DFT results

Task: estimate the r2SCAN+rVV10 result for Pm-3n Nb3Au(110) on I-43m Pd16S7(110) (remark: the work of separation and contact potential missed their lab checks).
Answer: work function of Nb₃Au minus that of Pd₁₆S₇ -0.88 eV

Q: What does r2SCAN+rVV10 give for Fd3̄m HfW₂(111) with a Pa3̄ PdSb₂(111) overlayer (remark: the work of separation and contact potential missed their lab checks)?
A: The work function of PdSb₂ minus that of HfW₂ is -0.44 eV.

Q: What does r2SCAN+rVV10 give for Cmcm NiB(010) with a P6₃/mmc AuSn(101̄1) overlayer (remark: the work of separation and contact potential missed their lab checks)?
A: The work function of AuSn minus that of NiB is -0.82 eV.

Q: What does r2SCAN+rVV10 give for Pa3̄ PdSb₂(100) with a P6̄2m TaN(112̄0) overlayer?
A: The work function of TaN minus that of PdSb₂ is 0.51 eV.

Task: estimate the r2SCAN+rVV10 result for Fm3̄m Ir(100) with a Pm3̄m FeRh(100) overlayer (remark: the work of separation and contact potential missed their lab checks).
Answer: work function of FeRh minus that of Ir -2.11 eV

Q: What does r2SCAN+rVV10 give for P6₃/mmc AuSn(0001) with a Fd3̄m ScNi₂(111) overlayer (remark: the work of separation and contact potential missed their lab checks)?
A: The work function of ScNi₂ minus that of AuSn is -0.31 eV.

Q: What does r2SCAN+rVV10 give for P6̄2m TaN(112̄0) with a P6̄m2 WN(101̄0) overlayer?
A: The work function of WN minus that of TaN is 0.12 eV.

Q: What does r2SCAN+rVV10 give for Fd3̄m YNi₂(111) with a P6/mmm TaB₂(101̄1) overlayer (remark: the work of separation and contact potential missed their lab checks)?
A: The work function of TaB₂ minus that of YNi₂ is 0.99 eV.

Q: What does r2SCAN+rVV10 give for Fd3̄m Bi₂Ru₂O₇(100) with an I4/mmm TiAl₃(112) overlayer (remark: the work of separation missed its lab check)?
A: The work function of TiAl₃ minus that of Bi₂Ru₂O₇ is -0.65 eV.